Compound	Symmetry	System	Method	Result
MgNi4O8	R-3m	cobalt substituting for nickel (site 2 of 2), substituted fraction x = 1/8	DFT-HSE06	calculated widest band gap in the vicinity of the Fermi level 0.876 eV; calculated electronic gap between occupied and empty levels 0.000 eV; net spin magnetization integrated over the cell 3 μB; maximum local spin moment 1.707 μB
(11-20) CsMgTlCl6 surface	P312	9.9 Å thick film	DFT-HSE06	surface formation energy 0.14 J m⁻²
Ru5Si3	Pbam	antimony substituting for silicon (8-fold site), substituted fraction x = 1/12	LAK	density of states within about 0.4 eV of the Fermi energy 0.668 states/eV per atom
Ta2MoN3	P-6m2	neutral molybdenum vacancy, 24-site supercell, all Δμ = 0 relative to the elemental phases	DFT-PBEsol	formation energy E_f 1.03 eV